At the HISS level, Al₄Ca₃Sn₂ [No. 189] shows a calculated band-gap energy of 0.0 eV.

At the HSE06 level, Al₅PtTi₂ [No. 65] shows a calculated band-gap energy of 0.0 eV.

At the HSE06 level, FeHfMnP₂ [No. 22] shows a calculated band-gap energy of 0.0 eV.

According to HSE12s, Cu₂PdSn₂ [No. 187] has a calculated band-gap energy of 0.0 eV.

According to PBEsol, Ag₂F₆GaLi [No. 225] (using the K₂LiGaF₆ cell parameters) has a calculated band-gap energy of 1.9 eV.

At the HSE06 level, H₃Li₃P₂ [No. 6] shows a calculated band-gap energy of 2.7 eV.

According to MS2, AgScZn₂ [No. 216] has a calculated band-gap energy of 0.0 eV.

According to vdW-DF2, ordered CdS₀.₅Se₀.₅ [No. 8] has a calculated band-gap energy of 0.3 eV.

According to BEEF-vdW, ordered ZrSe₁.₅Te₀.₅ [No. 156] (using the Pt₂Se₃Te cell parameters) has a calculated band-gap energy of 0.0 eV.

At the RS-DDH level, Li₂MnSe₄Sn [No. 82] ((001)-plane biaxial strain: -1.5%) shows a calculated band-gap energy of 2.6 eV. In experiments on unstrained Li2MnSe4Sn (orthorhombic), the band gap is 2.03 eV.

At the r2SCAN+SOC level, Al₄CoRu₂ [No. 166] (-2% strain applied along the [112̄0] axis) shows a calculated band-gap energy of 0.0 eV.

According to optPBE-vdW, L10 NiFe [P4/mmm] (-1.5% uniaxial strain along [100]) has a calculated band-gap energy of 0.0 eV.

At the GW (G0W0 from HSE06) level, CaZrO₃ (calcium zirconate) [No. 167] shows a calculated band-gap energy of 6.1 eV.

According to r2SCAN+rVV10, SSeTe₂Zr₂ [No. 160] has a calculated band-gap energy of 0.5 eV.

At the rSCAN level, MgHfPdIn [F-43m] shows a calculated band-gap energy of 0.0 eV.

According to HSE12, O₈Ti₃W [No. 71] has a calculated band-gap energy of 0.0 eV.

At the TPSS level, ordered Cd₀.₇₅Zn₀.₂₅Se [No. 160] shows a calculated band-gap energy of 0.8 eV.

According to LDA, ordered Ge₀.₅Sn₀.₅ [No. 53] (using the SiSn cell parameters) has a calculated band-gap energy of 0.0 eV.

At the HSE06 level, ordered AlP₀.₅Sb₀.₅ [No. 160] (+2.25% [0001] uniaxial strain, lateral dimensions fixed) shows a calculated band-gap energy of 1.0 eV.

At the HSE06 level, B₃Ca₅FO₉ [No. 8] (at a pressure of 8 GPa) shows a calculated band-gap energy of 6.4 eV.

At the HSE06 level, In2Ge2O7 [Fd-3m] shows a calculated band-gap energy of 3.1 eV. In experiments on In2Ge2O7 (C2/m), the band gap is 4.43 eV.

According to HSE06, CdIn₂MgPt₂ [No. 115] (+2% biaxial (001) strain at constant perpendicular cell length) has a calculated band-gap energy of 0.0 eV.

At the HSE06 level, Li2HfWO6 [R-3] shows a calculated band-gap energy of 4.3 eV.

At the PBEsol level, B₂In₂P₃Sb [No. 160] shows a calculated band-gap energy of 0.0 eV.

At the optB86b-vdW level, AgCl₄Li₃ [No. 160] (+2% biaxial (0001) strain at constant perpendicular cell length) shows a calculated band-gap energy of 2.7 eV.

According to HSE06, Co₂RhTi [No. 123] has a calculated band-gap energy of 0.0 eV.

According to LAK, GaSb₃Ti₂ [No. 115] has a calculated band-gap energy of 0.0 eV.

According to HLE16, ordered In₀.₅Ga₀.₅P [No. 160] has a calculated band-gap energy of 1.3 eV. Experimentally, In0.5Ga0.5P (phase not stated) has a band gap of 1.83 eV (p-type).

At the HSE06 level, N₅Sc₃Y₂ [No. 139] shows a calculated band-gap energy of 0.9 eV.

According to BEEF-vdW, triclinic copper tungstate [No. 2] (remark: not the ground state; doubtful: the gap is so narrow that the bands may be crossed or inverted) has a calculated band-gap energy of 0.1 eV. When it is measured, the band gap is 2.3 eV.

At the HSEsol level, CuS₃SrY [No. 63] shows a calculated band-gap energy of 2.2 eV.

At the HSEsol level, La3Y2Si2O12 [C2/m] shows a calculated band-gap energy of 0.0 eV.